formula, system, method, remark, core-level Si 2p binding-energy shift (relative to the mean line inside the Si without the defect) [eV]
SiO2 on Si(001) (model 3), Si atom (bonded to 2 O at 1.62 to 1.65 Å and 2 Si at 2.31 to 2.32 Å; bonded to the added O; 2.5 Å into the Si from the interface) at a regular Si-Si bond with added O (charge 0; 1.5 Å into the Si from the interface) in a stack, HSE06 ΔSCF, atoms' shifts narrowly missed their lab check; one small model of the interface; the frozen core made Si's shifts 12% too large in test molecules, 1.47